Simulation summary

[DFT-r2SCAN] Hf2ZnAl3 (P63/mmc): bulk modulus = 127 GPa
[DFT-r2SCAN] L12 TiCo3: bulk modulus = 201 GPa
[DFT-r2SCAN] monoclinic Lu2Mo3O12 (lutetium molybdate) (C2/c): bulk modulus = 85 GPa
[DFT-r2SCAN] tetragonal Er1 Ir1 P1 (I41md): bulk modulus = 163 GPa
[r2SCAN+U] monoclinic As2 Mo1 O8 Ra1 (C2/m): bulk modulus = 56 GPa
[DFT-r2SCAN] orthorhombic B1 C2 V4 (Cmcm): bulk modulus = 274 GPa
[DFT-r2SCAN] hexagonal Os3 Rh1 (P-6m2): bulk modulus = 384 GPa
[DFT-r2SCAN] RbAu3Ge2 (Pmmn): bulk modulus = 62 GPa